Computed values

Within ensemble Monte Carlo (on r²SCAN's valleys corrected by HSE06), SrZnO2 (space group No. 62) is found to have a relative decrease in electron velocity between the peak-velocity field and twice that field of 30 %, an electron peak velocity v_peak of 2.00 10⁷ cm/s, a field strength at which the electron drift velocity rises to 90% of its maximum of 340 kV/cm, a longitudinal electron mobility (∥ E, Monte Carlo) of 140 cm²/(V s), a field E_peak of maximum electron drift velocity of 460 kV/cm and an electron ⟨E⟩ at 300 kV/cm of 0.133 eV.